Calculated properties

formula; symmetry; system; functional; result
GeAsSe; Pnna; +0.75% uniaxial deformation along [010]; r²SCAN+D3(BJ); "E(ε) − E(0) 0.237 meV/atom; tension-positive uniaxial stress 0.393 GPa"
CuNa2As; Cmcm; -2% uniaxial deformation along [001]; r²SCAN; "E(ε) − E(0) 1.425 meV/atom; tension-positive uniaxial stress -1.127 GPa"
double perovskite strontium aluminum tantalate; Fm-3m; +2.4% uniaxial deformation along [001]; BEEF-vdW; "E(ε) − E(0) 4.127 meV/atom; tension-positive uniaxial stress 4.496 GPa"
La4N2S3; C2/c; +3% uniaxial deformation along [010]; r²SCAN; "E(ε) − E(0) 6.573 meV/atom; tension-positive uniaxial stress 2.838 GPa"
Rh3BaB2; P6/mmm; biaxially strained by +2% in the (0001) plane; SevenNet-0 (machine-learned potential); "E(ε) − E(0) 7.153 meV/atom; mean biaxial stress (tension positive) 3.908 GPa"
3R-copper(I) aluminate; -; -1% uniaxial deformation along [0001]; AM05; "E(ε) − E(0) 1.771 meV/atom; tension-positive uniaxial stress -5.318 GPa"
Cd3Zn2SSe4; Imm2; biaxially strained by +1.5% in the (001) plane, cell otherwise fixed; r²SCAN; "E(ε) − E(0) 4.330 meV/atom; mean biaxial stress (tension positive) 1.746 GPa"
3R-tungsten disulphide; R3m; -2.4% uniaxial deformation along [1-100]; r²SCAN+D3(BJ); "E(ε) − E(0) 8.158 meV/atom; tension-positive uniaxial stress -6.137 GPa"